Within PBEsol, ordered In0.4Ga0.2Al0.4P (space group R3m) (uniaxially strained by +1.2% along [1-100]) (remark: doubtful) is found to have a static dielectric constant of 12.4.